With HSE06 hybrid DFT, we obtain for indium-site magnesium in zinc-blende InP (defect charge of -1) a direction-independent on-site spring constant k of magnesium of 6.6 eV/Å².
Calculations on the reaction N(surface) + 3 HF(g) → 3 F(surface) + NH3(g) on initially bare β-Si3N4(10-10), after replacing 0.8 N per nm² by 3 F each (1.32 nm² cell) with HSE06//r2SCAN+rVV10 (remark: not checked against measurements; a rebuilt layer, which a real surface needn't reach) yield a coverage-averaged reaction energy, 0 → this coverage of -8.73 eV.
Calculations on the gas-phase reaction Ca(OAc)2 → Ca(OAc) + OAc with PBE0-D3(BJ) yield a Ca-O bond length to the leaving ligand in the reactant of 2.265 angstrom, a total Mayer-Wiberg bond order to the leaving ligand of 0.32, a net Bader charge on the leaving group in the reactant of -0.83 e and a non-ZPE-corrected dissociation energy to fragments in their unrelaxed geometries of 556 kJ/mol.
Calculations on thermal ALD of Mo on Mo(111) using MoOCl$_4$ and NH$_3$ (doses: 10 Pa for 2 s then 100 Pa for 10 s, with 5 s purges) with a mean-field microkinetic model on rev-vdW-DF2 (worse than guessing on published processes) (remark: this model missed its lab check; saturation is unsure, as dense layers rebuild the surface; no growth of Mo, with solid MoN favoured; that may be false, as this functional puts deposition too far uphill) yield a net Mo atom uptake per ALD cycle at 100 °C of 0.00 atoms/nm² and a net Mo atom uptake per ALD cycle at 200 °C of -0.021 atoms/nm².
Calculations on transfer of CH$_2$CHCH from adsorbed Co(CH$_2$CHCH) to the Co/Si-terminated CoSi(100) surface, leaving Co* with r2SCAN+rVV10//rev-vdW-DF2 (remark: this method puts whole depositions too far uphill; the energy of spin polarization is rev-vdW-DF2's; the slab's lower magnetic state isn't used) yield a reaction energy for separately adsorbed reactants and products of 0.68 eV.
With transition-state theory on HSE06-D3(BJ)//r2SCAN+rVV10, we obtain for the reaction O-SiMe2(NMe2)* + H2O → O-SiMe(NMe2)(OH)* + CH4 (co-reactant's ligand exchange; following O-H* + SiMe2(NMe2)2 → O-SiMe2(NMe2)* + HNMe2; the grafted Si is bonded to one O of the surface) on silanol-terminated SiO$_2$(101) in the α-cristobalite structure, α$_{OH}$ = 4.9 OH/nm² (single silanols only) (1.63 nm² slab cell) (remark: r2SCAN+rVV10 missed its lab check on barriers; a higher saddle may lie on the way) a log10[k(300 °C)/s⁻¹], starting from the adsorbed state of -8.2 and a log10[k(400 °C)/s⁻¹], starting from the adsorbed state of -5.1.
Calculations on Si on Hf's site next to Sn on Hf's site in monoclinic HfO2 (P21/c) (charge +1, C1 symmetry, local vibrational mode: the 3rd highest of 3, mainly a stretch of O-Si) with HSE06 at r2SCAN's lattice (remark: its lab check passed, but had no case like this; may lie within the host's longitudinal optical band) yield a harmonic vibrational frequency of 879 cm^-1.
With HSE06 hybrid DFT, we obtain for wurtzite GaN with Sr on 4.17% of the cation sites and Hf on 4.17% of the cation sites (stress-free, one quasi-random Ga44Sr2Hf2N48 cell) (remark: not checked against measurements) a longitudinal bulk acoustic wave velocity along the c axis, open circuit of 7.45 km/s.
With HSE06 hybrid DFT, we obtain for Ni on Si's site in diamond cubic Si (Fd-3m) (in its lowest form at each charge) (remark: the spin is unsure) a formation energy change ΔE$_{form}$ at the VBM for defect charge -1 and a -1.5% hydrostatic change in cell volume of -72 meV, a formation energy change ΔE$_{form}$ at the VBM for defect charge -1 and a +1.5% hydrostatic change in cell volume of 63 meV, a change in defect formation energy at -2% biaxial strain in the (001) plane, most favorable orientation, charge state -1, Fermi level at the VBM of -420 meV, a change in defect formation energy at +2% biaxial strain in the (001) plane, most favorable orientation, charge state -1, Fermi level at the VBM of -307 meV, a strain-induced shift in formation energy for the lowest-energy defect orientation, uniaxial stress along [110], -1% strain, q = -1, E$_F$ = E$_{VBM}$ of -155 meV and a strain-induced shift in formation energy for the lowest-energy defect orientation, uniaxial stress along [110], +1% strain, q = -1, E$_F$ = E$_{VBM}$ of -110 meV.
Calculations on GaN (wurtzite), Be content 12.5% and Ti content 12.5% of cation sites (zero stress, one Ga$_{36}$Be$_6$Ti$_6$N$_{48}$ special quasirandom structure (SQS)) with r2SCAN meta-GGA (remark: not checked against measurements) yield a longitudinal bulk acoustic wave velocity along the c axis, open circuit of 7.82 km/s.
With r2SCAN meta-GGA, we obtain for an O atom (bonded to 2 Ga and 1 Zn; 3.51 Å from the defect) at an O vacancy (charge 0; the missing O was bonded to 2 Ga and 2 Zn; nearest metals Ga at 1.2 Å, Zn at 1.8 Å, Zn at 1.9 Å, Ga at 2.6 Å and Ga at 2.9 Å) in low-density a-InGaZnO$_4$ (ρ = 5.53 g/cm³) (remark: such values missed their lab check; a learned potential made the glass) a ¹⁷O quadrupolar coupling constant C_Q of 4.90 MHz and an EFG asymmetry parameter η of 0.56.
With ωB97M-V/SMD//B3LYP-D4 with no outer waters, we obtain for [Zn(C$_3$H$_5$O$_3$)(H$_2$O)$_5$]+ in water (octahedral, singlet, ligand bound by 1 carboxyl O, protonated at alcohol O; ligand, in any protonation state: L-lactate) a Zn–ligand Wiberg bond order (carboxyl O donor) of 0.14, a lowest Zn–O(H2O) WBI of 0.10 and a highest Wiberg bond index (WBI) between Zn and a coordinated water molecule of 0.12.
Calculations on the aqueous-phase ligand exchange [Co(H$_2$O)$_6$]²⁺ + CH$_3$S⁻ → [Co(CH$_3$S)(H$_2$O)$_5$]⁺ + H$_2$O (ligand, in any protonation state: methanethiolate) with PBE0-D3(BJ)/SMD//B3LYP-D4 with no outer waters (remark: the same calculation in ωB97M-V/SMD missed its lab check; the method's mean absolute error on like measurements is 8.8 log units) yield a common logarithm of the equilibrium binding constant at 25 °C of 14.9.
With PBE0-D3(BJ)//ωB97X-D3(BJ), we obtain for the gas-phase ion-pair formation e⁻ + AlMe2(nPr) → AlMe(nPr)⁺ + CH3⁻ + e⁻ (remark: not checked against measurements) a reaction threshold energy from thermochemistry at 0 K of 9.36 eV.
Calculations on the V_Ni–N complex in AlNi (Pm$\bar{3}$m) (N adjacent to 1 Ni and 4 Al) with RPBE on rescaled r2SCAN geometries (remark: not checked against measurements) yield an E$_b$ of interstitial N to the vacancy (no ZPE, E$_b$ > 0 for attraction) of 0.96 eV and an E$_b$(N–vacancy) for interstitial N (positive = bound, incl. r²SCAN ZPE) of 0.96 eV.
With DFT (PBEsol), we obtain for the Σ59(553)[1$\bar{1}$0] symmetrical tilt boundary in an fcc Ag bicrystal (remark: not checked against measurements) a W$_{sep}$ of 1.66 J/m^2.
With rev-vdW-DF2, we obtain for the splitting of adsorbed SiF2I2 into adsorbed SiFI2 and one fluorine adatom on the silicon-terminated (10-11) plane of hexagonal MoSi2 a TS Si···F distance (bond cleavage) of 1.81 angstrom, a ν$_{imag}$ of the transition state (magnitude, slab frozen) of 65 cm^-1, a net Bader charge of the adsorbate at the transition state of -0.49 e and a ZPVE correction to the forward barrier height of -0.04 eV.
With ωB97M-V/C-PCM//B3LYP-D4 with no outer waters, we obtain for the reaction [Hf(OH)$_2$(H$_2$O)$_6$]²⁺ + HF ⇌ [HfF(OH)(H$_2$O)$_5$]²⁺ + 2 H$_2$O in aqueous solution (remark: not checked against measurements, and ωB97M-V/SMD's mean absolute error on binding constants is 8.1 log units) a common logarithm of the reaction equilibrium constant at 25 °C of 9.9.
Calculations on a Si atom (bonded to 3 Cl and Si) of intact adsorbed Si2Cl6 on amorphous Al2O3 with 7.2 OH per nm² (coverage 0.90 per nm²) with r2SCAN ΔSCF on r2SCAN+rVV10 geometries (remark: not checked against measurements; one small patch, and a learned potential made the glass; the surface is metastable, as it has a lower form; a bond of the surface opens) yield a Si 2p3/2 BE shift (reference: Si attached to Si and 3 Cl in Si$_2$Cl$_6$ vapor) of -1.57 eV, an initial-state contribution to the Si 2p3/2 core-level shift relative to Si bonded to 3 Cl and Si in gas-phase Si$_2$Cl$_6$ of -0.72 eV and a final-state contribution to the Si 2p3/2 core-level shift relative to Si bonded to 3 Cl and Si in gas-phase Si$_2$Cl$_6$ of -0.85 eV.
With HSE06 + Boltzmann transport with a constant mean free path, we obtain for LaMg4Cu (P-62m) (r2SCAN structure) (remark: not checked against measurements) an orbital magnetoresistance with the field perpendicular to the current (three-axis average, field × mean free path = 100 T nm) of 4.4 %, an orbital magnetoresistance with the field perpendicular to the current (three-axis average, field × mean free path = 1000 T nm) of 87 %, a three-axis-averaged longitudinal orbital magnetoresistance at Bλ = 100 T·nm of 2.5 % and a three-axis-averaged longitudinal orbital magnetoresistance at Bλ = 1000 T·nm of 37 %.
Calculations on MoNF$_4$* dissociation to MoNF$_3$* and F* on the Mo/N termination of β-Mo$_2$N(001) with r2SCAN+rVV10//rev-vdW-DF2 (remark: the same calculation in rev-vdW-DF2 missed its lab check; the barrier may be too low, as DFT didn't follow the whole path) yield a forward activation barrier from the adsorbed reactant of 0.33 eV.
Calculations on the reaction Si-O + NH3 → Si-NH2 + H-O of one molecule with one Si-O bond in Si$_{30}$C$_{10}$O$_{55}$H$_{30}$ supercell representing OSG (SiCOH) with 1 terminal methyl per 3 Si (single 1.63 Å bond picked for low TS energy, attacked Si 4-fold coordinated by O, leaving O 2-fold coordinated by Si, bond angle at that O 126°) with r2SCAN on r2SCAN+rVV10 geometries (remark: the same calculation in r2SCAN+rVV10 missed its lab check on reaction energies; the glass is a bond-switching model) yield a reaction energy ΔE referenced to the isolated molecule and the bare glass, negative if favorable of 0.44 eV.
With ωB97M-V//ωB97X-D3(BJ), we obtain for the unimolecular decomposition AsCl$_2$Br⁻ → Cl + AsClBr⁻ in vacuum (remark: not checked against measurements; a ground state's spin is unsure) a ΔE$_{diss}$(0 K) of 3.16 eV.
Calculations on the gas-phase reaction Mo(cyclo[CH2CHCHCHCHCHCH])(CO)2 + SiF(OH)(OSiH3)2 → MoH(cyclo[CH2CHCHCHCHCHCH])(OSiF(OSiH3)2)(CO)2 (second reactant: a molecular model of a silanol beside a fluoride; surface modeled: silica) with transition-state theory with Eckart tunneling on ωB97M-V//ωB97X-D3(BJ) (remark: not checked against measurements; overstated, as the saddle lies below the reactants) yield a log₁₀ of the rate coefficient in cm³ molecule⁻¹ s⁻¹ at 100 °C in the high-pressure limit of -16.4, a log₁₀ of the rate coefficient in cm³ molecule⁻¹ s⁻¹ at 200 °C in the high-pressure limit of -16.7, a log₁₀ of the rate coefficient in cm³ molecule⁻¹ s⁻¹ at 300 °C in the high-pressure limit of -16.8 and a log₁₀ of the rate coefficient in cm³ molecule⁻¹ s⁻¹ at 400 °C in the high-pressure limit of -16.9.
Calculations on hydrogen at an interstitial site neighboring a lattice vacancy in cubic diamond (C) (charge -2, spin 1/2, about Cs symmetry, nucleus: C with 4 C at 1.51 to 1.56 Å, 1.51 Å from the atom with the most spin, mean of 2 alike) with r2SCAN on HSE06 geometries (remark: in a test radical the isotropic part was over 25% off the all-electron value) yield an isotropic ¹³C hyperfine coupling constant of -8.13 MHz and a dipolar ¹³C hyperfine coupling constant T (A∥ = a$_{iso}$ + 2T) of 1.87 MHz.
With PBE0-D3(BJ), we obtain for the gas-phase reaction MoMe6 → MoMe5 + Me a BDE_298 of 92.6 kJ/mol and a ΔS of reaction at T = 298 K and p = 1 bar of 196 J/(mol K).
With LAK on r2SCAN geometries, we obtain for As-substituted Si$_3$Ge (P-4m2, 4.17% of the Si sublattice, dopant concentration 1.5×10²¹ cm⁻³) (ordered alloy, periodic array of neutral dopants, site beside 2 Si and 2 Ge, at the undoped r2SCAN lattice, site symmetry mm2, no spin-orbit coupling) (remark: the same calculation in HSE06 missed its lab check; another form is close in energy, and other methods may prefer it; the sampled k-points may miss some valleys) an optical effective mass of the undoped host with the same number of electrons added in a jellium background of 0.473 m_e and an unscreened plasma energy E$_p$ of the undoped host with an equal conduction-electron density on a uniform positive background of 2.10 eV.
With scalar-relativistic LDA, we obtain for an isolated system of one neutral zinc atom and one neutral indium atom (pair energy minus the sum of the isolated-atom energies, lowest state found) (remark: not checked against measurements) an interaction energy ΔE$_{int}$ at 0.7 Å of 675.0 eV, an interaction energy ΔE$_{int}$ at 0.8 Å of 414.9 eV, an interaction energy ΔE$_{int}$ at 0.9 Å of 262.1 eV, an interaction energy ΔE$_{int}$ at 1 Å of 165.9 eV, an interaction energy ΔE$_{int}$ at 1.1 Å of 103.6 eV and an interaction energy ΔE$_{int}$ at 1.2 Å of 65.25 eV.
With PBE0-D3(BJ)//ωB97X-D3(BJ), we obtain for the vapor-phase elimination of atomic Cl from HfCl$_2$(NH$_2$)$_2$ to give HfCl(NH$_2$)$_2$ (remark: not checked against measurements) a ΔE$_{diss}$(0 K) of 5.31 eV.
Calculations on solid Al(C5H7O3)3 (C5H7O3 has SMILES COC(=O)C=C(C)[O-]) (P$\bar{1}$ phase, molecular solid, 2 formula units in each primitive cell) with rev-vdW-DF2 yield a ρ of 1.380 g cm⁻³ and a lowest Γ-point optical phonon wavenumber of 27 cm^-1.
With r2SCAN+rVV10, we obtain for a t-ZrO$_2$ (100) slab in vacuum (P42/nmc, 8 cation layers) (indexed with a = 3.6 Å, b = 3.6 Å, c = 5.2 Å, coverage of 1 HF per 37 Å² on each surface) (remark: not checked against measurements) a mean cation Bader charge Q$_B$ in cation layer 1 from the surface, averaged over the upper and lower faces of 2.66 e, a mean cation Bader charge Q$_B$ in cation layer 2 from the surface, averaged over the upper and lower faces of 2.69 e, a mean cation Bader charge Q$_B$ in cation layer 3 from the surface, averaged over the upper and lower faces of 2.68 e and a mean cation Bader charge Q$_B$ in cation layer 4 from the surface, averaged over the upper and lower faces of 2.69 e.
Calculations on the reaction MoCp2H2 → MoH(C5H5)2* + H* (MoCp2H2 = bis(cyclopentadienyl)dihydridomolybdenum) on bare C54 TiSi$_2$(001) surface (lateral cell area: 1.57 nm²) with optB88-vdW//r2SCAN+rVV10 (remark: r2SCAN+rVV10 missed its lab check on barriers; a higher saddle may lie on the way; the adsorbed molecule has a nearly broken bond; the slab has a lower form) yield an E$_a$ from the adsorbed state of 0.31 eV.